LaIr₂Al₂ (space group #129) / GGA-PBE / volumetric mass density: 10.02 g/cc / energy above the convex hull of competing phases: -13 meV atom⁻¹ / cohesive energy of the solid: 6.03 eV per atom / electronic DOS g(EF): 0.45 per eV per atom
ordered Ba₀.₂Sr₀.₈O (space group #87) / r2SCAN meta-GGA / calculated E_gap: 3.09 eV
threefold F beside Ti in HfO2 at Δμ(O) = −4.5 eV / HSE06 hybrid DFT / thermal trap depth (1st electron): 2.44 eV / first-electron relaxation energy: 1.02 eV / BE: 0.0702 eV
YPt₃S₄ (3 1 0) (space group #223), terminated at a different atomic plane / r2SCAN+rVV10 / surface energy σ: 1.31 J/m2
Ge:Ga ([Ga] = 10^20.02 cm⁻³) grown at 650 °C / VASP (PBEsol with hybrid band edges) / log10 of the free hole concentration p in cm⁻³: 20.02 / EA − EV: 0.00817 eV / compensating charge density (log10 of the value in cm⁻³): 12.25
Ba₂BiNiO₆ (space group #225) / the learned potential PET-OMATPES, at its own relaxed structure and not DFT's / V0 (MLIP-relaxed structure): 13.69 Å^3/atom / E_f (MLIP energies, MLIP-relaxed geometries): -1.918 eV per atom / energy relative to competing phases from a machine-learning potential at its own optimized geometries: 72 meV atom⁻¹
MgMoO₄·H₂O (space group #70) / r2SCAN meta-GGA / r2SCAN electronic dielectric constant: 2.25
beta-YF₃ / HSE06 hybrid DFT / calculated minimum vertical gap between the valence and conduction bands: 10.26 eV
Ba₂LaScO₅ (space group #46) / r2SCAN meta-GGA / volumetric mass density: 5.72 g/cc / cohesive energy of the solid: 6.25 eV per atom
Ti(SO₃)(SO₄) (space group #143) / r2SCAN meta-GGA / volumetric mass density: 2.69 g/cc / cohesive energy of the solid: 4.92 eV per atom
strained Al₂₇Ga₂₁N₄₈:Sn with ε = +1% / HSE (32% exact exchange) / formation energy relative to the unstrained binary compounds: 8 meV per cation
CsSbO2 (space group C2/c), (021) surface / r2SCAN+rVV10 / surface energy σ: 0.39 J/m2
AlSb:Hg (N_Hg = 10^20.4 cm⁻³, T_growth = 900 °C, anion share = 0.95) / VASP (PBEsol) (remark: in holes, at the solubility limit) / log10 doping limit (cm⁻³): 20.03
KIr2B2 (space group I4/mmm) / r2SCAN meta-GGA / volumetric mass density: 8.12 g/cc / cohesive energy of the solid: 5.83 eV per atom / electronic DOS g(EF): 0.24 per eV per atom
CaMgS2 (space group R-3m) / HSE06 hybrid DFT / calculated minimum vertical gap between the valence and conduction bands: 4.69 eV
4H polytype of SiC containing 10^18.6 Al dopant atoms/cm³ after growth at 1600 °C in a 10^−1 bar hydrogen ambient with anion share 1 / VASP (PBEsol) (remark: hydrogen from H2 or its compound with the anion, whichever gives it the lower chemical potential; in holes, at the solubility limit) / log10 doping limit (cm⁻³): 19.63